1. SiO2(101) (α-cristobalite, 4.9 single silanols/nm²), band of the O-H stretch of weakly hydrogen-bonded OH bonded to Si (the higher in wavenumber of 2 such; 2 modes per cell) at the reacting site before the step O-H* + Mo(NtBu)2(NMe2)2 → O-Mo(NtBu)2(NMe2)* + HNMe2, 1.6 nm² cell: DFT (PBEsol) d_avg of the bonds involved in the stretching mode 0.979 Å